the gas-phase reaction CH3CH2CH3 → C2H5 + CH3 was studied in PBE0-D3(BJ), where its 298 K enthalpy of reaction equals 362.5 kJ mol⁻¹ and its reaction entropy ΔS at T = 298 K and p = 1 bar equals 182 J/(mol K). the gas-phase reaction Ti(C5Me5)(OMe)3 → Ti(C5Me5)H(OMe)2 + HCHO was studied in r²SCAN-D4//PBE0-D3(BJ) (remark: not checked against measurements), where its molar enthalpy of reaction, Δ_rH_m, at 298 K equals 230.3 kJ mol⁻¹. Within r²SCAN-D4//ωB97X-D3(BJ), the silyl-transfer reaction MoCl4 + SiH4 → Mo(SiH3)Cl3 + HCl in the gas phase (remark: not checked against measurements) is found to have a H(products) − H(reactants) at 298 K of 87.0 kJ mol⁻¹. the gas-phase reaction BH2N(CH3)2 → BH2N(CH2)(CH3) + H was studied in r²SCAN+rVV10//PBE0-D3(BJ) (remark: not checked against measurements), where its 298 K enthalpy of reaction equals 369.1 kJ mol⁻¹. the gas-phase reaction Ir(Me-amd)3 + H2O → Ir(OH)(Me-amd)2 + HMe-amd (Me-amd: N,N'-dimethylacetamidinato) was studied in ωB97M(2)//PBE0-D3(BJ) (remark: not checked against measurements), where its molar enthalpy of reaction, Δ_rH_m, at 298 K equals 120.7 kJ mol⁻¹. Within r²SCAN-D4//PBE0-D3(BJ), the gas-phase reaction Y(dmap)3 + H2O → Y(OH)(dmap)2 + Hdmap (dmap: 1-dimethylamino-2-propoxo) (remark: not checked against measurements) is found to have a molar enthalpy of reaction, Δ_rH_m, at 298 K of 42.9 kJ mol⁻¹. the gas-phase reaction Ti(C5Me5)(OiPr)3 → Ti(C5Me5)H(OiPr)2 + Me2CO was studied in r²SCAN-D4//PBE0-D3(BJ) (remark: not checked against measurements), where its molar enthalpy of reaction, Δ_rH_m, at 298 K equals 192.1 kJ mol⁻¹. the reaction Ir(acac) + CH3CH2I → Ir(C2H5)(acac)I in the gas phase (acac: acetylacetonate) was studied in PBE0-D3(BJ)//ωB97X-D3(BJ) (remark: the same calculation in ωB97M-V missed its lab check on transition metals' reaction enthalpies), where its H(products) − H(reactants) at 298 K equals -355.0 kJ mol⁻¹. Within r²SCAN-D4//PBE0-D3(BJ), the gas-phase reaction cyclo[C(O)CH2CHCHCHCHCHCH] → cyclo[C(O)CH2CHCHCHCHCCH] + H (remark: not checked against measurements; a species has a lower, rearranged form) is found to have a 298 K enthalpy of reaction of 382.4 kJ mol⁻¹. the gas-phase reaction Y(OEt)3 + NH3 → Y(NH2)(OEt)2 + EtOH was studied in CCSD(T)//PBE0-D3(BJ) (remark: not checked against measurements), where its molar enthalpy of reaction, Δ_rH_m, at 298 K equals 80.6 kJ mol⁻¹. Within r²SCAN+rVV10//PBE0-D3(BJ), the gas-phase reaction CFCOH → CFCO + H is found to have a 298 K enthalpy of reaction of 229.4 kJ mol⁻¹. the gas-phase ligand exchange Cu(hfac)(vtms) + AlH3 → CuH(vtms) + AlH2(hfac) (hfac: hexafluoroacetylacetonate, vtms: vinyltrimethylsilane, SiC5H12) was studied in ωB97M-V//ωB97X-D3(BJ) (remark: not checked against measurements), where its H(products) − H(reactants) at 298 K equals -67.4 kJ mol⁻¹, its Gibbs free energy change for the reaction at 100 °C and 1 bar equals -79.4 kJ mol⁻¹, its Gibbs free energy change for the reaction at 200 °C and 1 bar equals -83.5 kJ mol⁻¹, its Gibbs free energy change for the reaction at 300 °C and 1 bar equals -87.8 kJ mol⁻¹ and its Gibbs free energy change for the reaction at 400 °C and 1 bar equals -92.3 kJ mol⁻¹. the gas-phase reaction CFCOH → CHF + CO was studied in optB88-vdW//PBE0-D3(BJ) (remark: not checked against measurements), where its 298 K enthalpy of reaction equals 69.1 kJ mol⁻¹. Within ωB97M-V//ωB97X-D3(BJ), the gas-phase reaction Hf(CH3O)(MeCp)2(CH3) + Si(OH)(NH2)3 → Hf(OSi(NH2)3)(MeCp)2(CH3) + CH3OH (second reactant: a molecular model of a silanol on nitride; surface modeled: silicon nitride) (remark: not checked against measurements) is found to have a H(products) − H(reactants) at 298 K of -28.0 kJ mol⁻¹, a Gibbs free energy change for the reaction at 100 °C and 1 bar of -16.6 kJ mol⁻¹, a Gibbs free energy change for the reaction at 200 °C and 1 bar of -13.1 kJ mol⁻¹, a Gibbs free energy change for the reaction at 300 °C and 1 bar of -9.3 kJ mol⁻¹ and a Gibbs free energy change for the reaction at 400 °C and 1 bar of -5.5 kJ mol⁻¹. Within CCSD(T)//PBE0-D3(BJ), the gas-phase reaction CH2C(NH2)NH2 → CHCNH2 + NH3 (remark: not checked against measurements) is found to have a 298 K enthalpy of reaction of 156.8 kJ mol⁻¹. Within r²SCAN+rVV10//PBE0-D3(BJ), the gas-phase reaction Nb(CH3O)5 → NbO(CH3O)4 + CH3 (remark: not checked against measurements) is found to have a 298 K enthalpy of reaction of 329.0 kJ mol⁻¹. the abstraction MoOCl3(g) + SiH3(g) → MoOCl2(g) + SiH3Cl(g) was studied in PW6B95-D3(BJ)//ωB97X-D3(BJ) (remark: the same calculation in ωB97M-V missed its lab check on transition metals' reaction enthalpies), where its H(products) − H(reactants) at 298 K equals -126.9 kJ mol⁻¹. Within ωB97M-V//PBE0-D3(BJ), the gas-phase reaction AlH2(iPr-amd) → AlH2(CH3) + CH3CH(CH3)NCNCH(CH3)CH3 (iPr-amd: N,N'-diisopropylacetamidinate) (remark: not checked against measurements) is found to have a 298 K enthalpy of reaction of 270.9 kJ mol⁻¹. Within r²SCAN+rVV10//PBE0-D3(BJ), the gas-phase reaction TaH3Cp2 → TaHCp2 + H2 (remark: not checked against measurements) is found to have a 298 K enthalpy of reaction of 127.8 kJ mol⁻¹. the abstraction Nb(CH3)3Cl2(g) + SiH3(g) → Nb(CH3)3Cl(g) + SiH3Cl(g) was studied in CCSD(T)//ωB97X-D3(BJ) (remark: the same calculation in ωB97M-V missed its lab check on transition metals' reaction enthalpies), where its H(products) − H(reactants) at 298 K equals -72.4 kJ mol⁻¹. the gas-phase protolysis Pt(CH3)2(cod) + CH3OH → Pt(CH3O)(CH3)(cod) + CH4 (cod: 1,5-cyclooctadiene) was studied in r²SCAN-D4//ωB97X-D3(BJ) (remark: the same calculation in ωB97M-V missed its lab check on transition metals' reaction enthalpies), where its H(products) − H(reactants) at 298 K equals -41.3 kJ mol⁻¹. the gas-phase reaction AuMe3(PMe3) + NH3 → AuMe2(NH2)(PMe3) + CH4 was studied in ωB97M(2)//PBE0-D3(BJ) (remark: not checked against measurements), where its molar enthalpy of reaction, Δ_rH_m, at 298 K equals -7.3 kJ mol⁻¹. Within CCSD(T)//PBE0-D3(BJ), the gas-phase reaction SbH3 + NH3 → SbH2(NH2) + H2 (remark: not checked against measurements) is found to have a molar enthalpy of reaction, Δ_rH_m, at 298 K of 36.6 kJ mol⁻¹. Within r²SCAN-D4//PBE0-D3(BJ), the gas-phase reaction W(NtBu)2(OiPr)2 → W(NtBu)2H(OiPr) + Me2CO (remark: not checked against measurements) is found to have a molar enthalpy of reaction, Δ_rH_m, at 298 K of 151.2 kJ mol⁻¹. the gas-phase reaction Nb(NEtMe)5 + NH3 → Nb(NH2)(NEtMe)4 + HNEtMe was studied in ωB97M-V//PBE0-D3(BJ) (remark: not checked against measurements), where its molar enthalpy of reaction, Δ_rH_m, at 298 K equals -0.3 kJ mol⁻¹, its Gibbs free energy change of the reaction at 298 K and 1 bar equals -17 kJ mol⁻¹, its Gibbs free energy change of the reaction at 500 K and 1 bar equals -28 kJ mol⁻¹ and its Gibbs free energy change of the reaction at 700 K and 1 bar equals -39 kJ mol⁻¹. Within PBE0-D3(BJ), the gas-phase reaction Al(CH3CH(CH2)CH3)2I → AlI + CH3CH(CH3)CH2CH2CH(CH3)CH3 (remark: not checked against measurements) is found to have a 298 K enthalpy of reaction of 99.7 kJ mol⁻¹ and a reaction entropy ΔS at T = 298 K and p = 1 bar of 146 J/(mol K). Within r²SCAN+rVV10//PBE0-D3(BJ), the gas-phase reaction Al(CH3CH(CH2)CH3)2(CH3) → Al(CH3CH(CH2)CH3)(CH3)2 + CH3CHCH2 (remark: not checked against measurements) is found to have a 298 K enthalpy of reaction of 80.7 kJ mol⁻¹. Within ωB97M-V//PBE0-D3(BJ), the gas-phase reaction ZnMe(NEt2) → ZnMe(NHEt) + C2H4 (remark: not checked against measurements) is found to have a molar enthalpy of reaction, Δ_rH_m, at 298 K of 81.3 kJ mol⁻¹, a Gibbs free energy change of the reaction at 298 K and 1 bar of 30 kJ mol⁻¹, a Gibbs free energy change of the reaction at 500 K and 1 bar of -6 kJ mol⁻¹ and a Gibbs free energy change of the reaction at 700 K and 1 bar of -42 kJ mol⁻¹. the gas-phase reaction SiCl3OCH3 → SiCl3OCH2 + H was studied in r²SCAN-D4//PBE0-D3(BJ) (remark: not checked against measurements), where its 298 K enthalpy of reaction equals 391.9 kJ mol⁻¹. Within PBE0-D3(BJ), the gas-phase reaction Ta(NtBu)(NMe2)3 + NH3 → Ta(NtBu)(NH2)(NMe2)2 + HNMe2 (remark: not checked against measurements) is found to have a molar enthalpy of reaction, Δ_rH_m, at 298 K of 13.7 kJ mol⁻¹ and a reaction entropy ΔS_r (298 K, 1 bar) of 38 J/(mol K). Within PBE0-D3(BJ), the gas-phase reaction AlH2(OEt) → AlH + EtOH (remark: not checked against measurements) is found to have a molar enthalpy of reaction, Δ_rH_m, at 298 K of 250.4 kJ mol⁻¹ and a reaction entropy ΔS_r (298 K, 1 bar) of 129 J/(mol K). Within PW6B95-D3(BJ)//ωB97X-D3(BJ), the silyl-transfer reaction IrCl(CO)3 + SiH4 → Ir(SiH3)(CO)3 + HCl in the gas phase (remark: not checked against measurements) is found to have a H(products) − H(reactants) at 298 K of 32.7 kJ mol⁻¹.